First-principles data

PdCu₂Ag (P4/mmm)
functional: GGA-PBEsol
energy of formation: -0.04 eV per atom